non-crystalline In-Ga oxide of metal composition In:Ga = 3:1, In atom (with a share of the trapped electrons; neighbours O at 2.06, 2.16, 2.27 and 2.47 Å; nearest metal In at 2.80 Å; 3.88 Å from the defect) at interstitial H (charge -1; as a hydroxyl; nearest metals In at 2.7 Å, In at 2.7 Å, In at 2.7 Å, In at 2.8 Å and In at 2.9 Å)
functional: r2SCAN ΔSCF
remark: not checked against measurements; a learned potential made the glass; it may ionize in a larger cell; metals trap two of the electrons, and in HSE06 such forms are almost never as stable as charge +1; without the cell's charged background, about 0.2 eV higher per unit of positive charge
core-level In 3d binding-energy shift (relative to its element's mean in the defect-free film): -0.80 eV

a free-standing (111) film of 5 cation layers cut from cubic P-43m ZrO2, bare, held to its symmetry
functional: PBEsol on r2SCAN+rVV10 geometries
remark: not checked against measurements; keeps its phase only while its symmetry is held
surface energy (mean of both faces): 1.13 J/m2
energy relative to the bulk monoclinic (P21/c) phase: 419.3 meV per cation
magnitude of the difference between its faces' vacuum levels: 0.07 eV

anatase titania (space group I41/amd, No. 141), nitrogen replacing oxygen, charge 0, spin 1/2, about C2v symmetry, nucleus: O with 3 Ti at 1.93 to 1.99 Å, 2.75 Å from the atom with the most spin, mean of 4 alike
functional: r2SCAN on HSE06 geometries
remark: this charge is never the stable one; in a test radical the isotropic part was over 25% off the all-electron value
isotropic ¹⁷O hyperfine coupling a: -12.3 MHz
axial ¹⁷O hyperfine coupling b (A∥ = a + 2b): -6.51 MHz

orthorhombic Hf0.5Zr0.5O2 between TiN(111) electrodes with 5.6 more O per nm², Hf atom (bonded to 5 O at 2.09 to 2.20 Å and 1 B at 2.36 Å; bonded to the added B; 2.7 Å into the orthorhombic Hf0.5Zr0.5O2 from the electrode's outer plane that the polarization points towards) at interstitial B (1.6 Å into the orthorhombic Hf0.5Zr0.5O2 from the electrode's outer plane that the polarization points towards) in a stack
functional: LAK ΔSCF on r2SCAN geometries
remark: atoms' shifts narrowly missed their lab check; one small model of the interface; the oxide has a head-to-head domain wall; includes a wider rearrangement of the stack; atoms move off their sites; without the defect, a final state screened by an electron from the metal, up to 1 eV under the poorly screened one; a final state screened by an electron from the metal, up to 1 eV under the poorly screened one; the frozen core made Hf's shifts 21% too large in test molecules
core-level Hf 4f binding-energy shift (relative to the same atom without the defect): -1.09 eV

Sc in place of Hf paired with a vacancy of O at the 180° domain wall on (010) in polar orthorhombic (Pca21) Hf0.5Zr0.5O2, with the tetragonal pattern reversed and the polar layers in register, which is locally Pbca, cations ordered in planes that alternate along c, charge +1, defect at (0, 0, 0) and (0.25, -0.25, 0.25) of the non-polar parent's cell, 3-fold O site, one defect per 53 Å² of wall, wall moving with oxygen crossing the cation plane
functional: r2SCAN+rVV10
remark: not checked against measurements; uncorrected for its images' field, which can attract the wall
barrier for the wall to step through the defect (easier direction): 0.906 eV
barrier for the wall to step through the defect (harder direction): 0.985 eV
highest overall climb for the wall to pass the defect (easier direction): 0.985 eV
highest overall climb for the wall to pass the defect (harder direction): 0.988 eV

a-Ga2O3, O atom (bonded to 3 Ga; 3.81 Å from the defect) at an O vacancy holding one H (charge -1; as H on metal; the missing O was bonded to 4 Ga; nearest metals Ga at 1.9 Å, Ga at 2.1 Å, Ga at 2.2 Å, Ga at 2.3 Å and Ga at 3.2 Å)
functional: r²SCAN
remark: such values missed their lab check; a learned potential made the glass; metals trap two of the electrons, and in HSE06 such forms are almost never as stable as charge +1
quadrupole coupling C_Q of ¹⁷O: 5.95 MHz
field-gradient asymmetry η: 0.35

Al–I bond cleavage in adsorbed AlI on Mo(111), leaving Al* and I*
functional: harmonic transition-state theory on rev-vdW-DF2
remark: this method missed its lab check on barriers; the saddle is mainly another motion than the bond's breaking
log10 of the forward rate constant in s⁻¹ (200 °C): 11.7
log10 of the forward rate constant in s⁻¹ (300 °C): 11.8
log10 of the forward rate constant in s⁻¹ (400 °C): 11.9
log10 of the backward rate constant in s⁻¹ (300 °C, per site at unit coverages): 5.7
log10 of the reaction probability per collision from the gas (300 °C): 0.0

amorphous Ga-Zn oxide (Ga:Zn = 1:5), O atom (neighbours Ga at 1.91 Å (which has 4 O), Zn at 2.02 Å (3 O), Zn at 2.04 Å (4 O), Zn at 2.10 Å (4 O); 3.43 Å from the defect) at an O vacancy (charge +1; the missing O was bonded to 1 Ga and 2 Zn; nearest metals Zn at 1.7 Å, Zn at 1.8 Å, Ga at 2.5 Å, Zn at 2.7 Å and Zn at 2.8 Å)
functional: LAK on r2SCAN geometries
remark: not checked against measurements; a learned potential made the glass; this form is never the stable one in HSE06
isotropic ¹⁷O hyperfine coupling: -45.8 MHz
principal ¹⁷O hyperfine value (smallest in size): -37.4 MHz
principal ¹⁷O hyperfine value (middle in size): -37.7 MHz
principal ¹⁷O hyperfine value (largest in size): -62.4 MHz

Si0.5Ge0.5(100)-(2×1), with one H on each dimer atom, surface Si atom (bonded to H, Si and Ge, and to C of the adsorbate; level with the adsorbate-free surface's top heavy atom) beside reacted hexafluorobutadiene (inserted into a surface Ge-Si bond), coverage 0.82 per nm²
functional: r2SCAN on r2SCAN+rVV10 geometries
remark: one random arrangement of the alloy; other products may be lower
Bader charge of Si (ground state): 1.27 e
Bader charge of Si (with the core hole, counting its charge): 0.24 e

gas-phase DI channel e⁻ + NiCl2 → 2e⁻ + NiCl⁺ + Cl
functional: ωB97M-V//ωB97X-D3(BJ)
remark: not checked against measurements
thermochemical threshold energy at 0 K: 12.96 eV

amorphous InGaZnO4 (cooled at 270 K/ps), O atom (bonded to 1 In and 2 Ga; 3.16 Å from the defect) at interstitial H (charge -1; as a hydroxyl; nearest metals Zn at 2.4 Å, Zn at 2.4 Å, In at 2.5 Å, Ga at 2.6 Å and In at 2.6 Å)
functional: r²SCAN
remark: not checked against measurements; a learned potential made the glass; metals trap two of the electrons, and in HSE06 such forms are almost never as stable as charge +1; without the cell's charged background, about 0.2 eV higher per unit of positive charge; with the core hole its sign may differ
initial-state O 1s binding-energy shift (relative to its element's mean in the defect-free film): 0.08 eV
initial-state O 1s binding-energy shift (relative to the same atom without the defect): -0.17 eV

Y-doped m-ZrO2 (space group P21/c), 6.25 cat.% Y, with 1.56% compensating and 3.12% uncompensated vacancies on the O sites, stress-free, one quasi-random Zr30Y2O61 cell
functional: r2SCAN+rVV10
monoclinic angle: 99.0 degrees
volume per cation site: 35.37 Å³

penetration of atomic carbon into the silicon-terminated (111) surface of CoSi2, 2.0 C atoms/nm², from its most stable site on the surface to that up to 2.58 Å deep
functional: RPBE + harmonic transition-state theory on rescaled rev-vdW-DF2 geometries and vibrations
remark: not checked against measurements; the thin clean slab is slightly more stable with its upper planes slid
log10 of the rate constant in s⁻¹ (200 °C): 12.5
log10 of the rate constant in s⁻¹ (300 °C): 12.6
log10 of the rate constant in s⁻¹ (400 °C): 12.7

gaseous Mo(OiPr)4
functional: PBE0-D3(BJ)
remark: a ground state's spin is unsure
shortest Mo-O distance (centre to ligand): 1.883 Å
longest Mo-O distance (centre to ligand): 1.925 Å
intrinsic atomic orbital charge on the central Mo: 1.54 e
Bader charge on the central Mo: 2.22 e

gaseous V(OMe)4⁺, singlet, cation of: tetramethoxovanadium
functional: ωB97X-D3(BJ)
Hirshfeld charge on the V atom: 0.73 e
Hirshfeld charge on each methoxo ligand: 0.07 e

amorphous 4:1:1 indium-gallium-zinc oxide, O atom (bonded to 2 In and 1 Zn; to 3 In and 1 Zn without the defect; 3.34 Å from the defect) at an O vacancy (charge 0; the missing O was bonded to 3 In and 1 Zn; nearest metals In at 1.9 Å, In at 2.0 Å, In at 2.4 Å, Zn at 2.7 Å and Ga at 3.6 Å)
functional: r²SCAN
remark: such values missed their lab check; a learned potential made the glass; it may ionize in a larger cell
quadrupole coupling C_Q of ¹⁷O: 5.85 MHz
field-gradient asymmetry η: 0.16

unimolecular gas-phase decomposition of Rh(NH2) to Rh + NH2
functional: CCSD(T)//ωB97X-D3(BJ)
remark: not checked against measurements; a ground state's spin is unsure; an atom's spin-orbit lowering may be too small
bond dissociation energy at 0 K: 2.54 eV

diffusion of the Ti vacancy along the (011) twin boundary in C54 TiSi2, with a the shortest axis and c the longest
functional: r²SCAN
remark: not checked against measurements
migration barrier (along [100]): 4.06 eV
migration barrier (along [01-1]): 2.48 eV
migration barrier in the easiest direction minus the bulk's: -1.37 eV
migration barrier in the easiest direction minus the bulk's, plus the segregation energy: -1.82 eV

CO2(a) → CO(a) + O(a) on the Ru(0001) surface with a preadsorbed oxygen density of 5.9 atoms/nm², 1.02 nm² cell
functional: rev-vdW-DF2
remark: this method missed its lab check on clean surfaces' barriers; the barrier may be too high, as the path starts above the reactants' lowest state; it binds differently on the clean surface
energy of the transition state less that on the clean surface, both relative to the gas: 0.70 eV

non-crystalline Ga-Zn oxide of metal composition Ga:Zn = 1:2, Zn atom (bonded to 4 O; 3.14 Å from the defect) at an O vacancy holding one H (charge +1; as H on metal; the missing O was bonded to 1 Ga and 3 Zn; nearest metals Ga at 1.8 Å, Zn at 1.9 Å, Zn at 2.4 Å, Zn at 3.0 Å and Zn at 3.2 Å)
functional: r²SCAN
remark: not checked against measurements; a learned potential made the glass; without the cell's charged background, about 0.2 eV higher per unit of positive charge; with the core hole its sign may differ
initial-state Zn 1s binding-energy shift (relative to its element's mean in the defect-free film): -0.35 eV
initial-state Zn 1s binding-energy shift (relative to the same atom without the defect): -0.10 eV

As-doped W(110) (one substitutional As in the topmost layer)
functional: r2SCAN+rVV10 on rescaled rev-vdW-DF2 geometries
remark: the same calculation in rev-vdW-DF2 missed its lab check on pure metals
substitution energy (As taken from gaseous AsH3 minus 3/2 H2, W returned to solid W): -1.95 eV
segregation energy (from the like site 4.4 Å deep, negative if this site is favored): -3.13 eV

clean Cu(111), Sn atom (in ClSn; bonded to Cl, and to 3 Cu of the surface) of reacted SnCl4 (split into Cl2Sn (on Cu) and 2 × Cl (on Cu)), coverage 1.14 per nm²
functional: PBEsol ΔSCF on r2SCAN+rVV10 geometries
remark: not checked against measurements; other products may be lower
core-level Sn 3d5/2 binding-energy shift (relative to Sn bonded to 4 Cl in gaseous SnCl4, after adding the adsorbate-free surface's work function): -4.20 eV

aqueous SiF3-OSiH3 + H2F3⁻ reaction (Si–O cleavage, SiO2 cluster model), 3 further explicit waters, etchant at 1 mol/L, associative path
functional: PBE0-D3(BJ)/SMD//B3LYP-D4
remark: this method missed its lab check
Gibbs energy of the fourth transition state relative to the separated reactants (Si-O breaks, 25 °C): -6.4 kJ/mol
Gibbs energy of the product complex relative to the separated reactants (25 °C): -26.8 kJ/mol

pseudomorphic Ru on Ta(100), 1 monolayer
functional: r2SCAN+rVV10
work function: 4.01 eV
shortest distance from the first layer to substrate Ta: 2.61 Å
Bader charge per atom of the first layer: -1.00 e
magnitude of the top layer's Hirshfeld spin moment per atom: 0.00 μB
top layer's d-band centre relative to the Fermi level: -1.12 eV

gaseous Mo(PF3)5, name: pentakis(trifluorophosphine)molybdenum
functional: binary-encounter-Bethe (BEB) theory on Hartree-Fock orbitals with an ωB97M-V threshold
remark: not checked against measurements; Hartree-Fock's electronic state may differ from DFT's
peak total electron-impact ionization cross section: 28.9 Å²
electron energy at the peak of the ionization cross section: 110 eV

regular Zn-O bond near the a-HfO2/a-InGaZn4O7 interface, 1.9 Å into the amorphous InGaZn4O7 from interface 2, total charge 0, reaction: Zn-O + H2O → Zn-OH + H-O
functional: r²SCAN
remark: one path at one site in one model; not checked against measurements
forward barrier: 0.84 eV
reverse barrier: 0.37 eV
reaction energy (final less initial state): 0.47 eV

amorphous Si42C10O64 cell representing H-free SiOC with 9 at.% C, reaction Si-O + H2 → Si-H + H-O of one molecule with one Si-O bond, lowest found in a search over such bonds
functional: PBE0-D3(BJ) on r2SCAN+rVV10 geometries
remark: the same calculation in r2SCAN+rVV10 missed its lab check on reaction energies; the glass is a bond-switching model
reaction energy (from the free gas and the empty glass, negative if favourable): -0.67 eV

the reaction NH2NH* → NHNH* + H* on Mo/N-terminated β-Mo2N(001)
functional: r2SCAN+rVV10//rev-vdW-DF2
remark: the same calculation in rev-vdW-DF2 missed its lab check
activation barrier from the adsorbed reactant: 0.86 eV

amorphous HfSiO4, one H2O molecule, at one cell's bottleneck, centred 1.37 Å from the nearest atom of the undisturbed glass, closest contact H to O 1.70 Å, at the transition state
functional: r2SCAN+rVV10
remark: a learned potential made the glass; bonds of the glass change; for the intact gas, which may also react with the glass; the barrier is only a lower bound for its path
harmonic wavenumber of the guest with the glass held still (7th highest mode): 400 cm-1
harmonic wavenumber of the guest with the glass held still (8th highest mode): 330 cm-1

Cl2 + GeH2(SiH3)2 → SiH3Cl + GeH2Cl(SiH3) (in water), undissociated molecules at 1 mol/L in pure water, no explicit solvent
functional: LC-ωPBE-D3(BJ)/SMD//B3LYP-D4
remark: checked against only a few measurements
Gibbs energy of reaction at 25 °C: -326.5 kJ/mol

gas-phase dissociative attachment (e + SiF(NH3) → NH3 + SiF⁻)
functional: B2GP-PLYP-D3(BJ)//ωB97X-D3(BJ)
remark: not checked against measurements
thermochemical threshold energy at 0 K: -0.02 eV

Mg-doped polar orthorhombic HfO2 (Pca2₁) with Mg on 3.12% of cation sites and charge-compensating vacancies on 1.56% of O sites, (111) film at +2% biaxial strain, one quasi-random Hf31MgO63 cell, uniform polarization reversal with oxygen crossing the cation planes, through Pbcm
functional: r2SCAN+rVV10
remark: not checked against measurements
switching barrier: 169.7 meV per formula unit
energy of the reversed state relative to the start, with the dopants left in place: -1.7 meV per formula unit
spontaneous polarization (half the charge switched along c): 70.3 μC/cm²
spontaneous polarization (normal to the film): 40.0 μC/cm²